Calculated properties

At the HSE06 on r2SCAN geometries level, an O atom (bonded to 3 Ga at 1.85 to 1.94 Å) in a-In-Ga-O (cation ratio In:Ga = 1:5) (defect-free, quenched sample 2) (remark: such values missed their lab check; a learned potential made the glass) shows a ¹⁷O quadrupole coupling constant (C_Q) of 6.84 MHz.
At the DFT-r2SCAN level, a free-standing 0.71 nm thick (10-10) film of Os (space group P63/mmc) (6 atomic layers, both faces Os-terminated and cut 0.79 Å above the next layer) (remark: not checked against measurements; magnetic here, unlike the bulk, perhaps spuriously) shows a formation energy per atom relative to the parent bulk crystal at 0 K of 0.892 eV/atom and a surface excess energy based on nominal area at 0 K of 3.62 J/m2.
According to r2SCAN+rVV10, Ti_2 cluster on hydroxylated α-Al$_2$O$_3$(0001) with 15.3 bridging OH groups per nm² (lowest form found, including any reaction with the surface) (remark: this method missed its lab check; it reacts with the surface, and a lower structure may well be missing) has a per-atom dissociation energy of the supported cluster into isolated adatoms of 2.07 eV, a per-atom energy with the bulk metal as zero of 1.46 eV and an E$_b$/n relative to isolated gas-phase atoms (positive = bound) of 3.41 eV.
At the LAK with a full core hole on r2SCAN geometries level, an O atom (neighbours Ga at 1.83 Å (which has 4 O), Ga at 1.90 Å (5 O), Ga at 1.99 Å (5 O)) in amorphous Ga$_2$O$_3$ (a-Ga$_2$O$_3$) (defect-free, quenched sample 2, 1 eV broadening, energy scale calibrated to ZnO's measured peak) (remark: such values missed their lab check; a learned potential made the glass) shows a photon energy at which the O K-edge absorption cross section first reaches 0.25 Mb of 532.57 eV, an O K-edge XAS centroid (528–548 eV) of 538.92 eV, a photon energy of the 1st of 2 absorption maxima at the oxygen K edge of 534.3 eV and an absorption peak position E$_{peak}$ at the O K edge (peak 2 of 2) of 540.1 eV.
At the HSE06 on r2SCAN geometries level, a Ga atom (bonded to 4 O; 3.22 Å from the defect) at an O vacancy holding one H (charge +1; as H on metal; the missing O was bonded to 1 In, 1 Ga and 2 Zn; nearest metals Ga at 1.9 Å, Zn at 2.0 Å, In at 2.1 Å, Zn at 2.6 Å and Ga at 3.5 Å) in non-crystalline InGaZnO$_4$ formed by cooling at 270 kelvin per picosecond (remark: such values missed their lab check; a learned potential made the glass; the sign means little, as η is near 1) shows a ⁷¹Ga quadrupole coupling C_Q (eQV_zz/h) of -21.1 MHz.
At the ωB97M-V/SMD//B3LYP-D4 with no outer waters level, aqueous-phase [TiO(H$_3$SiO$_4$)$_2$(H$_2$O)$_3$] (distorted octahedral, singlet, ligand bound by 2 O, protonated at O ×6; ligand, in any protonation state: silicate) shows an IAO charge on Ti of 1.39 e, an average charge of one H$_3$SiO$_4$ ligand from intrinsic atomic orbital analysis of -0.53 e, an IAO group charge averaged over the water ligands of 0.13 e, a q$_{IAO}$(O$_{oxo}$) of -0.70 e and a most positive IAO partial charge among the hydrogen atoms of 0.442 e.
According to harmonic transition-state theory on rev-vdW-DF2, the reaction Ru(tmm)(CO)3* → Ru(CH2C(CH)CH2)(CO)3* + H* on Ru(0001) (tmm: trimethylenemethane) (remark: this method missed its lab check on barriers) has a lg(k$_{fwd}$/s⁻¹) at 200 °C of 10.1, a lg(k$_{fwd}$/s⁻¹) at 300 °C of 10.5, a lg(k$_{fwd}$/s⁻¹) at 400 °C of 10.9 and a log10 of the fraction of gas-phase collisions with the surface that lead to reaction at 300 °C of 0.0.
According to HISS, a Se dopant on an O site (SeO) in monoclinic HfO$_2$ (space group P2$_1$/c) (on the O site with 3 Hf neighbours at a mean 2.08 Å, net spin 0 μB at charge +2 and 1 μB at charge +1) (remark: it has rearranged away from the named sites; one charge is never the lowest (negative U); the host also self-traps holes; such values missed their lab check) has a vertical PL energy, valence band hole captured by the defect at q = +1 of 0.92 eV and a vertical photoionization energy for hole emission from charge state +2 of 5.36 eV.
According to optB88-vdW//rev-vdW-DF2, the decomposition of adsorbed SiH$_3$OC(CH$_3$)(CHC(CH$_3$)(O)) to adsorbed SiH$_2$OC(CH$_3$)(CHC(CH$_3$)(O)) and an adsorbed hydrogen atom on the silicon-terminated (011) surface of IrSi (indexed with b < a < c) (remark: not checked against measurements; a lower, chelated state may have been missed) has a reaction energy at infinite separation of the adsorbed species of -1.97 eV.
According to optB88-vdW//r2SCAN+rVV10, the reaction Ru(EtCp)* + H2 → RuH(EtCp)* + H* (with that H on an atom that held the fragment) on amorphous Si3N4 with 4.3 NH2 and 4.3 NH per nm², carrying the product of N-H* + Ru(EtCp)(dmpd) → N-Ru(EtCp)* + Hdmpd (1.16 nm² cell) (remark: not checked against measurements; a higher saddle may lie on the way; an unconfirmed saddle; its edge-sharing tetrahedra may be unusually reactive; one patch of a glass that a learned potential made; the precursor's own reaction is doubtful; the reference surface relaxed to a lower form; the slab has a lower form) has a ΔE‡ relative to the separated reactants of 0.81 eV.
At the rev-vdW-DF2 level, atomic F on the Si-terminated CoSi2(111) surface (the most weakly bound atom of an adsorbed layer of 10.1 F atoms/nm² (5 per cell), with the others left on the surface, most stable site) shows a vertical position of F above the clean surface's outermost atoms of 1.59 angstrom, a F–Si nearest-neighbour distance of 1.62 angstrom, a distance from F to its nearest F neighbor in the adlayer of 2.85 angstrom and an atoms-in-molecules (AIM) charge of fluorine of -0.80 e.
At the DFT-r2SCAN level, an O atom (bonded to 3 In; 3.84 Å from the defect) at an O vacancy (charge 0; the missing O was bonded to 4 In; nearest metals In at 1.9 Å, In at 2.0 Å, In at 2.6 Å, In at 2.6 Å and In at 3.6 Å) in amorphous 3:1:1 indium-gallium-zinc oxide (remark: such values missed their lab check; a learned potential made the glass) shows a ¹⁷O quadrupole coupling constant (C_Q) of -4.18 MHz and a η (EFG) of 0.84.